Simulation summary

The substitutional-interstitial Ti-O pair (Ti on the Cu site) in copper (space group Fm-3m, cubic) (separated by 1.81 Å, 3 host atoms adjacent to both, 3 Cu around O, 108-site supercell) was studied in r²SCAN, where its relaxation volume change ΔV_rel on pairing equals 2.1 Å3, its largest displacement among the host lattice atoms equals 0.39 Å, its net Bader charge of titanium equals 1.54 e, its d_min(Ti-Cu) equals 2.61 Å, its off-center displacement of Ti equals 0.06 Å and its net Bader charge of oxygen equals -1.09 e.

The substitutional-interstitial Mn-H pair (Mn on the Al site) in aluminum (space group Fm-3m, cubic) (separated by 1.70 Å, 4 host atoms adjacent to both, 5 Al around H, 108-site supercell) was studied in r²SCAN, where its relaxation volume change ΔV_rel on pairing equals -2.2 Å3, its largest displacement among the host lattice atoms equals 0.05 Å, its net Bader charge of manganese equals -0.25 e, its d_min(Mn-Al) equals 2.77 Å, its off-center displacement of Mn equals 0.01 Å and its net Bader charge of hydrogen equals -1.10 e.